First-principles data

When the band of the Si-O stretch of OH bonded to Si (the lower in wavenumber of 2 such; 2 modes per cell) at the reacting site after the step O-H* + Mo(NMe2)4 → O-Mo(NMe2)3* + HNMe2 on SiO2(101) (α-cristobalite, 4.9 single silanols/nm²) (in-plane cell area of 1.6 nm²) is calculated with r²SCAN+rVV10 (remark: such values missed their lab check in r2SCAN+rVV10; the product may have lower forms), the ν̃_harm of the band's lowest-wavenumber component is 907 cm^-1, the ν̃_harm of the band's highest-wavenumber component is 912 cm^-1, the harmonic wavenumber for polarization perpendicular to the surface is 912 cm^-1 and the ω_harm (E ∥ surface) is 907 cm^-1.